{"formula": "Ta2NbWS8 (tantalum niobium tungsten sulfide)", "sg": "P3m1, no. 156", "case": "Sb replacing Ta (SbTa) (site 2 of 2), 1 of 6 replaced", "xc": "r2SCAN+rVV10", "remark": "doubtful: it includes the strain energy of another functional's geometry", "substitution energy [eV]": 4.98}
{"formula": "CuAlSSe", "sg": "I212121", "case": "Ga substituting for Al, 1 in 8", "xc": "LDA", "remark": "doubtful: it includes the strain energy of another functional's geometry", "substitution energy [eV]": 0.82}
{"formula": "Ni5Al2Ge", "sg": "C2/m", "case": "Si substituting for Ge, 1 in 4", "xc": "PBEsol", "substitution energy [eV]": -0.59}
{"formula": "zinc orthotitanate (Zn2TiO4)", "sg": "P4322, no. 95", "case": "As replacing Zn (AsZn) (6-fold site), 1 of 8 replaced", "xc": "MACE-MPA-0 (machine-learned potential)", "substitution energy [eV]": 2.39}
{"formula": "C1 N3 Nb1 W3", "sg": "P-6m2, no. 187", "case": "Sb replacing W (SbW), 1 of 9 replaced", "xc": "PBEsol", "substitution energy [eV]": 4.54}
{"formula": "intermetallic Cu3In", "sg": "I4/mmm, no. 139", "case": "Au replacing Cu (AuCu) (site 2 of 2), 1 of 24 replaced", "xc": "PBEsol", "substitution energy [eV]": -0.19}
{"formula": "GdAuCu4", "sg": "F-43m", "case": "Zn substituting for Cu, 1 in 16", "xc": "r²SCAN", "remark": "doubtful: it includes the strain energy of another functional's geometry", "substitution energy [eV]": -0.22}
{"formula": "D019 Ti3In", "sg": "P63/mmc", "case": "Co substituting for Ti, 1 in 18", "xc": "rVV10", "remark": "doubtful: it includes the strain energy of another functional's geometry", "substitution energy [eV]": 0.51}
{"formula": "Hf2TiS2Se4", "sg": "P-3m1", "case": "Nb substituting for Hf, 1 in 8", "xc": "r²SCAN", "remark": "doubtful: it includes the strain energy of another functional's geometry", "substitution energy [eV]": 1.92}
{"formula": "ScCu2Si2", "sg": "I4/mmm", "case": "Zr substituting for Sc, 1 in 5", "xc": "r²SCAN", "substitution energy [eV]": 0.10}
{"formula": "Sr4IrO6 (strontium iridium oxide)", "sg": "R-3c, no. 167", "case": "Sn replacing Ir (SnIr), 1 of 4 replaced", "xc": "r²SCAN", "substitution energy [eV]": -2.58}
{"formula": "RhBiS (rhodium bismuth sulfide)", "sg": "P213, no. 198", "case": "Te replacing Bi (TeBi), 1 of 8 replaced", "xc": "MACE-MPA-0 (machine-learned potential)", "substitution energy [eV]": 0.02}
{"formula": "tin(IV) sulfide (SnS2)", "sg": "R-3m, no. 166", "case": "Ta replacing Sn (TaSn) (site 2 of 2), 1 of 12 replaced", "xc": "rVV10", "substitution energy [eV]": -1.63}
{"formula": "LaYRu4", "sg": "F-43m", "case": "Mn substituting for Ru, 1 in 16", "xc": "N12", "remark": "doubtful: it includes the strain energy of another functional's geometry", "substitution energy [eV]": 0.01}
{"formula": "zinc blende lithium bromide", "case": "Te replacing Br (TeBr), 1 of 27 replaced", "xc": "PBEsol", "substitution energy [eV]": 3.53}
{"formula": "As1 Ba2 N1 Zn1", "sg": "P21/m, no. 11", "case": "In replacing Zn (InZn), 1 of 8 replaced", "xc": "TM", "remark": "doubtful: it includes the strain energy of another functional's geometry", "substitution energy [eV]": 0.69}
{"formula": "intermetallic LaPtAuAl5", "sg": "Imm2, no. 44", "case": "Sr replacing La (SrLa), 1 of 4 replaced", "xc": "PBEsol", "substitution energy [eV]": 0.52}
{"formula": "Cu2HgSiSe4", "sg": "Pmn21", "case": "Ga substituting for Si, 1 in 4", "xc": "PET-MAD-S 1.6+D3(BJ) (machine-learned potential)", "substitution energy [eV]": -0.44}
{"formula": "Ni5Al3", "sg": "Cmmm", "case": "Fe substituting for Al (next to 4 Al and 8 Ni), 1 in 12", "xc": "PBEsol", "substitution energy [eV]": 1.48}
{"formula": "TaWS4 (tantalum tungsten sulfide)", "sg": "Pmmn, no. 59", "case": "Nb replacing Ta (NbTa), 1 of 4 replaced", "xc": "TM", "remark": "doubtful: it includes the strain energy of another functional's geometry", "substitution energy [eV]": -0.07}
{"formula": "Cd2 S2 Te3 Zn3", "sg": "Cm, no. 8", "case": "In replacing Cd (InCd) (next to 4 Te), 1 of 6 replaced", "xc": "r2SCAN+D3(BJ)-ATM", "remark": "doubtful", "substitution energy [eV]": 0.90}
{"formula": "monoclinic arsenic selenide", "sg": "P21/c, no. 14", "case": "Cl replacing Se (ClSe) (site 1 of 3), 1 of 24 replaced", "xc": "PET-OMat-S+D3(BJ) (machine-learned potential)", "substitution energy [eV]": -0.45}
{"formula": "rhombohedral BiFeO3", "sg": "R3c", "case": "Cl substituting for O, 1 in 18", "xc": "vdW-DF-cx", "remark": "doubtful: it includes the strain energy of another functional's geometry", "substitution energy [eV]": 2.33}
{"formula": "scheelite-type barium tungstate", "sg": "I41/a, no. 88", "case": "Hf replacing W (HfW), 1 of 4 replaced", "xc": "PBEsol", "substitution energy [eV]": 2.94}
{"formula": "Ca2 Cu4 Ge1 Si1", "sg": "P-3m1, no. 164", "case": "Pd replacing Cu (PdCu) (next to 3 Cu and 3 Si), 1 of 16 replaced", "xc": "r²SCAN", "substitution energy [eV]": -0.89}
{"formula": "As3 Nb4 P3 Ta2", "sg": "P1, no. 1", "case": "Zr replacing Nb (ZrNb) (site 3 of 4), 1 of 16 replaced", "xc": "r²SCAN", "substitution energy [eV]": -0.51}
{"formula": "intermetallic Hf4Mn", "sg": "I4/m, no. 87", "case": "Ti replacing Hf (TiHf), 1 of 20 replaced", "xc": "MACE-MPA-0 (machine-learned potential)", "substitution energy [eV]": -0.02}
{"formula": "intermetallic ScNi2", "sg": "Fd-3m, no. 227", "case": "Nb replacing Sc (NbSc), 1 of 8 replaced", "xc": "LDA", "remark": "doubtful: it includes the strain energy of another functional's geometry", "substitution energy [eV]": 1.20}
{"formula": "intermetallic Sc4Co3Ga", "sg": "P4/mmm, no. 123", "case": "Zn replacing Ga (ZnGa), 1 of 4 replaced", "xc": "r²SCAN", "remark": "doubtful", "substitution energy [eV]": 0.59}
{"formula": "Pb6 S1 Se2 Te3", "sg": "P1, no. 1", "case": "As replacing Te (AsTe) (site 2 of 3), 1 of 6 replaced", "xc": "mBEEF", "remark": "doubtful: it includes the strain energy of another functional's geometry", "substitution energy [eV]": 1.19}
{"formula": "As1 Fr1 Na2 S4", "sg": "I-42m, no. 121", "case": "P replacing S (PS), 1 of 16 replaced", "xc": "HSE06", "substitution energy [eV]": 2.34}
{"formula": "intermetallic CoFe", "sg": "Pm-3m, no. 221", "case": "Be replacing Fe (BeFe), 1 of 16 replaced", "xc": "PBEsol", "substitution energy [eV]": -0.55}